According to LAK on r²SCAN geometries, a Zn atom (with a share of the trapped electrons; neighbours O at 1.87, 2.19 and 2.22 Å; nearest metal In at 2.46 Å; 2.41 Å from the defect) at an O vacancy holding one H (charge -1; as H on metal; the missing O was bonded to 1 In, 1 Ga and 2 Zn; nearest metals In at 1.9 Å, Ga at 1.9 Å, Zn at 2.4 Å, Zn at 2.4 Å and Zn at 3.4 Å) in amorphous mixed oxide of indium, gallium and zinc in the atomic proportions 2:1:3 (remark: such values missed their lab check; a learned potential made the glass; it may ionize in a larger cell; metals trap two of the electrons, and in HSE06 such forms are almost never as stable as charge +1) has a zinc-67 quadrupolar coupling C_Q of -39.2 MHz and an EFG asymmetry parameter η of 0.09.